First-principles data

LDA run on NbSe2 (space group P63/mmc) finished: density of states within about 0.4 eV of the Fermi energy = 0.634 states/eV per atom
LDA run on hexagonal Pt₂B (space group P6₃/mmc), Ru_Pt, 1 in 16 finished: density of states within about 0.4 eV of the Fermi energy = 0.530 states/eV per atom
r2SCAN run on Mg3Y3Pt2Al (space group P31m), neutral Pt vacancy, 54-atom cell finished: mean outward displacement of first-shell atoms from the defect site = 0.092 Å, maximum host-atom displacement Δr_max = 0.138 Å
r2SCAN+D3(BJ) run on Sc3PdAg3O8 (space group C2/m), Cu substituting for Ag (site 2 of 2), 1 in 6 finished: energy of substitution = -0.19 eV